PdAu3 (Pmm2), neutral Pd vacancy, 32-site supercell by DFT-r2SCAN -> mean outward shift of the defect site's first shell of neighbours -0.030 Å, largest shift of a host atom 0.044 Å
MgScCu2 (Fm-3m), (110) face, 8.9 Å slab by r²SCAN+D3(BJ) -> theoretical band gap 0.0 eV